Calculated properties

compound  space group  theory  remark  result
ordered Mg0.25Zn0.75Se0.5Te0.5  C2  PBEsol+D3(BJ)  -  hole mass (harmonic mean over directions) 0.291 m_e
ordered ZnGa1.5In0.5O4  R-3m  r²SCAN  doubtful  hole mass (harmonic mean over directions) 1.978 m_e
Pb2 S2 Se3 Zn3  R3m  SOGGA  -  hole mass (harmonic mean over directions) 0.519 m_e
C1 Ga1 O1 Y1  R-3m  SG4  -  hole mass (harmonic mean over directions) 0.292 m_e
IrPSe  P213  vdW-DF2  -  hole mass (harmonic mean over directions) 0.666 m_e; shear modulus (Hill average) 91.80 GPa; Young's modulus (Hill average) 223.4 GPa; elastic constant C11 290.8 GPa; elastic constant C12 51.76 GPa
Cs3RbAu2P2  Pm  PBEsol+U  -  hole mass (harmonic mean over directions) 0.898 m_e
Au1 I2 Rb3  Immm  r²SCAN  -  hole mass (harmonic mean over directions) 3.547 m_e
Cs1 Na1 S1  P-6m2  PBEsol  -  hole mass (harmonic mean over directions) 0.729 m_e; shear modulus (Hill average) 10.16 GPa; Young's modulus (Hill average) 26.21 GPa; elastic constant C11 43.95 GPa; elastic constant C12 23.42 GPa